Computed values

Task: estimate the r2SCAN meta-GGA result for a neutral Mo vacancy (site 1 of 2) in TaMoN2 (P3m1) (32-atom cell, from the pure elements).
Answer: formation energy 1.17 eV

Q: What does r2SCAN meta-GGA give for a (0 0 1) slab of NiSbSe (P2₁3, No. 198) (film thickness 9.0 Å)?
A: The theoretical band gap is 0.00 eV.

Task: estimate the DFT-LDA result for BaLaFe₂O₆ (Fm3̄m, No. 225).
Answer: bulk modulus 198 GPa

Q: What does r2SCAN meta-GGA give for a tungsten substitutional on titanium (3-fold site) in ordered TiTe₀.₂₅S₀.₇₅ (P6̄m2, No. 187) (dopant: W, 25%)?
A: The density of states within about 0.4 eV of the Fermi level is 0.760 states/eV per atom.